Calculated properties

At the PBE level, a sheet of SnPtSe3S (remark: doubtful: it includes the strain energy of another functional's geometry) shows a ΔE_mix vs. isostructural 2D SnPtS4 and 2D SnPtSe4 of 11.32 meV/atom.

At the PBEsol level, a sheet of SnPtSe2S2 shows a ΔE_mix vs. isostructural 2D SnPtS4 and 2D SnPtSe4 of 18.89 meV/atom.

At the r²SCAN level, a sheet of Sn2Pt2Se7S (remark: doubtful: it includes the strain energy of another functional's geometry) shows a ΔE_mix vs. isostructural 2D SnPtS4 and 2D SnPtSe4 of 6.798 meV/atom.

At the PET-MAD-S 1.6 (machine-learned potential) level, a sheet of SnPtSeS3 shows a ΔE_mix vs. isostructural 2D SnPtS4 and 2D SnPtSe4 of 9.619 meV/atom.

At the PBE level, a sheet of Sn2Pt2Se5S3 (remark: doubtful: it includes the strain energy of another functional's geometry) shows a ΔE_mix vs. isostructural 2D SnPtS4 and 2D SnPtSe4 of 16.75 meV/atom.